optPBE-vdW gives monoclinic BiSbS2O6F2 (Pm, #6) an electron band mass of 0.87 m_e.
MN15-L predicts that tetragonal Al4GaSb5 (I-4, #82) (remark: doubtful) has an electron band mass of 0.32 m_e.
r2SCAN+rVV10 predicts that orthorhombic InScYN3 (Imm2, #44) has an electron band mass of 0.42 m_e.
DFT (PBEsol) gives BeZnS2 (Pmn21) an electron band mass of 0.39 m_e.
HSE06 hybrid DFT gives SrMn2NAs (Cmcm) (remark: doubtful: it relaxed to a cell whose proportions differ from the given one's by over 8%) an electron band mass of 0.69 m_e.
DFT (PBEsol) predicts that monoclinic Sr5Te4Se (C2/m, #12) (remark: doubtful) has an electron band mass of 0.34 m_e.
HSE06 hybrid DFT gives monoclinic HgMg3S3Se (Cm, #8) an electron band mass of 0.21 m_e.
TASK predicts that In2Ga2S3Se (P3m1) has an electron band mass of 0.27 m_e.
r2SCAN+rVV10 predicts that GaAlB2N4 (R3m) has an electron band mass of 0.41 m_e.
HSE06 hybrid DFT gives monoclinic AlIn2ScN4 (P2/m, #10) an electron band mass of 0.19 m_e.
HSE06 hybrid DFT predicts that Zn4Hg2Se4TeS (Cm) has an electron band mass of 0.10 m_e.
r2SCAN meta-GGA gives cubic AuCs4Cl3 (Pm-3m, #221) an electron band mass of 0.69 m_e.
r2SCAN+D3(BJ) predicts that orthorhombic RhLiF4 (Cmmm, #65) (remark: doubtful) has an electron band mass of 6.12 m_e.
DFT (PBEsol) gives orthorhombic AuCs2As (Cmcm, #63) an electron band mass of 0.38 m_e.
r2SCAN+D3(BJ)-ATM predicts that rhombohedral Al2GaIn2As5 (R3m, #160) has an electron band mass of 0.07 m_e.
r2SCAN meta-GGA gives trigonal ZnHg2Mg3S6 (P3m1, #156) an electron band mass of 0.20 m_e.
DFT (PBEsol) predicts that orthorhombic Cd3ZnSe2Te2 (Cmm2, #35) has an electron band mass of 0.05 m_e.
WC gives Mg2LuNbO6 (R3) (remark: doubtful) an electron band mass of 2.10 m_e.
r2SCAN meta-GGA gives Pb4ZnS5 (I-4m2) an electron band mass of 0.58 m_e.
DFT (PBEsol) predicts that TlInS2 (R3m) (remark: doubtful) has an electron band mass of 0.25 m_e.
TASK predicts that monoclinic AgScS2 (C2, #5) has an electron band mass of 0.72 m_e.
DFT (PBEsol) gives monoclinic Be2Cs2BrCl5 (Cm, #8) an electron band mass of 0.39 m_e.
HISS gives monoclinic AlGa3Sb3As (Cm, #8) an electron band mass of 0.14 m_e.
TASK predicts that tetragonal RbClF (I4/mmm, #139) has an electron band mass of 3.84 m_e.
DFT (PBEsol) gives NaLi3ZrSe4 (P-43m) an electron band mass of 1.03 m_e.
vdW-DF-cx predicts that tetragonal AlZn2LiS4 (I-42m, #121) has an electron band mass of 0.23 m_e.
TASK predicts that tetragonal AlGa2BN4 (P-42m, #111) has an electron band mass of 0.30 m_e.
r2SCAN meta-GGA gives cubic IrRbLiKH6 (F-43m, #216) an electron band mass of 0.49 m_e.
optPBE-vdW predicts that triclinic HfSnSiGeO7 (P1, #1) has an electron band mass of 1.47 m_e.
HSE06 hybrid DFT predicts that rhombohedral LiCsH2 (R3m, #160) has an electron band mass of 0.60 m_e.
mBEEF gives Sr2TiPbO6 (Fm-3m) an electron band mass of 0.36 m_e.
r2SCAN+rVV10 predicts that rhombohedral ScGeSbS4 (R3m, #160) has an electron band mass of 0.96 m_e.